| compound | space group | functional | result |
|---|---|---|---|
| monoclinic Pt3CoTe8 | C2/m | r²SCAN+rVV10 | ⟨V_Bader⟩(Co) 12.4 Å^3; ⟨V_Bader⟩(Pt) 21.0 Å^3; ⟨V_Bader⟩(Te) 27.2 Å^3 |
| monoclinic Ac2LaK3S6 | C2/m | r²SCAN+rVV10 | ⟨V_Bader⟩(K) 21.7 Å^3; ⟨V_Bader⟩(La) 21.8 Å^3; ⟨V_Bader⟩(Ac) 25.0 Å^3; ⟨V_Bader⟩(S) 37.2 Å^3 |
| rhombohedral Y3Li4AsS8 | R-3m | DFT-r2SCAN | ⟨V_Bader⟩(Li) 3.9 Å^3; ⟨V_Bader⟩(Y) 14.0 Å^3; ⟨V_Bader⟩(As) 15.8 Å^3; ⟨V_Bader⟩(S) 30.4 Å^3 |
| RaYAuSe3 | Cmcm | r²SCAN+rVV10 | ⟨V_Bader⟩(Ra) 30.0 Å^3; ⟨V_Bader⟩(Y) 15.1 Å^3; ⟨V_Bader⟩(Au) 23.7 Å^3; ⟨V_Bader⟩(Se) 31.7 Å^3 |
| monoclinic GaRbBr3 | P2_1/c | r²SCAN+rVV10 | ⟨V_Bader⟩(Rb) 28.8 Å^3; ⟨V_Bader⟩(Ga) 16.0 Å^3; ⟨V_Bader⟩(Br) 42.4 Å^3 |
| orthorhombic IrTaTe4 | Pmn2_1 | r²SCAN+rVV10 | ⟨V_Bader⟩(Ir) 19.4 Å^3; ⟨V_Bader⟩(Ta) 14.9 Å^3; ⟨V_Bader⟩(Te) 31.5 Å^3 |
| rhombohedral GaCuNiLa | R3m | DFT-r2SCAN | ⟨V_Bader⟩(La) 23.8 Å^3; ⟨V_Bader⟩(Ni) 16.6 Å^3; ⟨V_Bader⟩(Cu) 16.8 Å^3; ⟨V_Bader⟩(Ga) 18.5 Å^3 |
| trigonal IrNiTeO6 | P-31c | r²SCAN+U | ⟨V_Bader⟩(Ni) 9.4 Å^3; ⟨V_Bader⟩(Ir) 12.1 Å^3; ⟨V_Bader⟩(Te) 9.0 Å^3; ⟨V_Bader⟩(O) 11.5 Å^3 |
| monoclinic RuCe4At5 | C2/m | r²SCAN+rVV10 | ⟨V_Bader⟩(Ce) 24.6 Å^3; ⟨V_Bader⟩(Ru) 33.5 Å^3; ⟨V_Bader⟩(At) 51.2 Å^3 |
| rhombohedral WV3Hf2 | R-3m | DFT-r2SCAN | ⟨V_Bader⟩(Hf) 15.8 Å^3; ⟨V_Bader⟩(V) 14.7 Å^3; ⟨V_Bader⟩(W) 24.4 Å^3 |
| orthorhombic Zn3Pd13 | Amm2 | DFT-r2SCAN | ⟨V_Bader⟩(Pd) 15.4 Å^3; ⟨V_Bader⟩(Zn) 11.2 Å^3 |
| orthorhombic Pd2As | Cmc2_1 | DFT-r2SCAN | ⟨V_Bader⟩(Pd) 15.8 Å^3; ⟨V_Bader⟩(As) 15.3 Å^3 |
| orthorhombic Ga5Pd6Mg | Cmmm | DFT-r2SCAN | ⟨V_Bader⟩(Mg) 5.3 Å^3; ⟨V_Bader⟩(Pd) 18.0 Å^3; ⟨V_Bader⟩(Ga) 12.6 Å^3 |
| tetragonal CuNiHf4 | P4/mmm | DFT-r2SCAN | ⟨V_Bader⟩(Hf) 17.5 Å^3; ⟨V_Bader⟩(Ni) 18.2 Å^3; ⟨V_Bader⟩(Cu) 18.7 Å^3 |
| orthorhombic Zr2AsPS2 | Imm2 | DFT-r2SCAN | ⟨V_Bader⟩(Zr) 12.7 Å^3; ⟨V_Bader⟩(As) 22.1 Å^3; ⟨V_Bader⟩(P) 21.4 Å^3; ⟨V_Bader⟩(S) 21.7 Å^3 |
| trigonal Pb2AgRb3F9 | P-3m1 | DFT-r2SCAN | ⟨V_Bader⟩(Rb) 28.7 Å^3; ⟨V_Bader⟩(Ag) 16.2 Å^3; ⟨V_Bader⟩(Pb) 19.6 Å^3; ⟨V_Bader⟩(F) 17.5 Å^3 |
| monoclinic SrGeS2 | Pm | DFT-r2SCAN | ⟨V_Bader⟩(Sr) 18.0 Å^3; ⟨V_Bader⟩(Ge) 19.6 Å^3; ⟨V_Bader⟩(S) 28.2 Å^3 |
| monoclinic BeLi2H4 | P2_1/c | DFT-r2SCAN | ⟨V_Bader⟩(Li) 3.6 Å^3; ⟨V_Bader⟩(Be) 2.1 Å^3; ⟨V_Bader⟩(H) 12.4 Å^3 |
| tetragonal HfPSe | P4/nmm | r²SCAN+rVV10 | ⟨V_Bader⟩(Hf) 13.1 Å^3; ⟨V_Bader⟩(P) 16.4 Å^3; ⟨V_Bader⟩(Se) 28.4 Å^3 |
| monoclinic PbS2H2 | Pm | DFT-r2SCAN | ⟨V_Bader⟩(Pb) 27.1 Å^3; ⟨V_Bader⟩(H) 7.0 Å^3; ⟨V_Bader⟩(S) 31.0 Å^3 |
| orthorhombic SnInNb14 | Cmmm | DFT-r2SCAN | ⟨V_Bader⟩(Nb) 17.9 Å^3; ⟨V_Bader⟩(In) 20.5 Å^3; ⟨V_Bader⟩(Sn) 22.4 Å^3 |
| monoclinic Sn2BaRb2Te4 | C2/m | r²SCAN+rVV10 | ⟨V_Bader⟩(Rb) 29.8 Å^3; ⟨V_Bader⟩(Ba) 29.0 Å^3; ⟨V_Bader⟩(Sn) 28.6 Å^3; ⟨V_Bader⟩(Te) 51.7 Å^3 |
| orthorhombic Ni5SrAs3 | Cmcm | DFT-r2SCAN | ⟨V_Bader⟩(Sr) 17.8 Å^3; ⟨V_Bader⟩(Ni) 12.3 Å^3; ⟨V_Bader⟩(As) 18.3 Å^3 |
| orthorhombic Zn6Au6Y | Immm | DFT-r2SCAN | ⟨V_Bader⟩(Y) 14.6 Å^3; ⟨V_Bader⟩(Au) 21.7 Å^3; ⟨V_Bader⟩(Zn) 12.0 Å^3 |
| monoclinic Sc2GeSi | P2_1/m | DFT-r2SCAN | ⟨V_Bader⟩(Sc) 11.8 Å^3; ⟨V_Bader⟩(Ge) 25.6 Å^3; ⟨V_Bader⟩(Si) 24.9 Å^3 |
| FePd5Te | P4/mmm | DFT-r2SCAN | ⟨V_Bader⟩(Fe) 11.0 Å^3; ⟨V_Bader⟩(Pd) 16.8 Å^3; ⟨V_Bader⟩(Te) 21.4 Å^3 |
| orthorhombic CuTl2BrCl3 | Cmmm | r²SCAN+U+rVV10 | ⟨V_Bader⟩(Tl) 29.8 Å^3; ⟨V_Bader⟩(Cu) 10.4 Å^3; ⟨V_Bader⟩(Br) 28.6 Å^3; ⟨V_Bader⟩(Cl) 26.7 Å^3 |
| trigonal AuPtAgF6 | P-31c | DFT-r2SCAN | ⟨V_Bader⟩(Ag) 20.1 Å^3; ⟨V_Bader⟩(Pt) 12.6 Å^3; ⟨V_Bader⟩(Au) 23.3 Å^3; ⟨V_Bader⟩(F) 12.7 Å^3 |
| tetragonal Ba8As5O | I-4 | r²SCAN+rVV10 | ⟨V_Bader⟩(Ba) 29.1 Å^3; ⟨V_Bader⟩(As) 42.2 Å^3; ⟨V_Bader⟩(O) 23.2 Å^3 |
| Ce5Ta2O12 | C2/m | r²SCAN+U | ⟨V_Bader⟩(Ce) 18.3 Å^3; ⟨V_Bader⟩(Ta) 9.7 Å^3; ⟨V_Bader⟩(O) 14.9 Å^3 |
| tetragonal InAgNaF6 | P4_2nm | DFT-r2SCAN | ⟨V_Bader⟩(Na) 8.0 Å^3; ⟨V_Bader⟩(Ag) 15.5 Å^3; ⟨V_Bader⟩(In) 11.4 Å^3; ⟨V_Bader⟩(F) 15.6 Å^3 |
| Y2In3PaTe6 | C2/m | r²SCAN+rVV10 | ⟨V_Bader⟩(Y) 17.0 Å^3; ⟨V_Bader⟩(In) 29.5 Å^3; ⟨V_Bader⟩(Pa) 24.3 Å^3; ⟨V_Bader⟩(Te) 42.6 Å^3 |